Calculated properties

With SevenNet-l3i5+D3(BJ) (machine-learned potential), we obtain for ScSbS<sub>2</sub>F<sub>2</sub> in Pmn2<sub>1</sub>, orthorhombic a G<sub>VRH</sub> of 13.17 GPa, a VRH Young's modulus of 34.23 GPa, an isotropic Poisson ratio (VRH) of 0.299, a speed of sound (longitudinal, polycrystalline) of 3.514 km s⁻¹, a speed of sound (shear waves, polycrystal) of 1.882 km s⁻¹ and an elastic Debye temperature θ<sub>D</sub> of 230.5 K.

With HSE06, we obtain for MgSnTe<sub>2</sub> in R-3m, rhombohedral (1 GPa) a DOS within ~0.2 eV of E<sub>F</sub> of 0.013 states/eV per atom.

With optB88-vdW, we obtain for Y<sub>2</sub>SbO<sub>2</sub> in I4/mmm, tetragonal a DOS within ~0.2 eV of E<sub>F</sub> of 0.139 states/eV per atom.

Calculations on MgIn<sub>2</sub>Se<sub>4</sub> in I-42m, tetragonal (+0.8% isotropic strain within the (110) plane) with HSE06 yield a V/N of 29.3 Å³/atom.